Calculated properties

Ti4GaC3 [P63/mmc] by r2SCAN -> net moment 0.00 μB per atom
L12 TiPt3 [Pm-3m] by r2SCAN -> net moment 0.00 μB per atom
Be₅PoTe₄ [I-4m2, no. 119] by r²SCAN+rVV10 -> net moment 0.00 μB per atom
NaAlSi₈(CN₂)₆N₈ [P2, no. 3] by PBE0 -> net moment 0.00 μB per atom